DFT results

compound	symmetry	case	functional	remark	surface energy [J/m2]
CdZn$_{2}$I$_{6}$(100)	Pc	-	r2SCAN+rVV10	-	0.1
MgAl3SiP5	C2221	(011) surface	r2SCAN+rVV10	-	1.1
SrAu4Zn	P-6m2	(30-31) surface	DFT-r2SCAN	-	0.8
Li$_{2}$ZnAl$_{2}$(CN$_{2}$)$_{5}$(310)	C222	-	DFT-r2SCAN	-	0.7
Na$_{4}$Sn$_{2}$Sb$_{2}$IBr(10$\bar{1}$4)	R3m	-	r2SCAN+rVV10	may be polar	0.5
MgZn7O8	F-43m	(331) surface	DFT-r2SCAN	may be polar	1.5
CdGe$_{8}$S(01$\bar{1}$2)	R3m	-	DFT-r2SCAN	may be polar	1.0
OsIr$_{2}$Al$_{2}$Ge$_{5}$(321)	I4/mmm	-	DFT-r2SCAN	-	1.4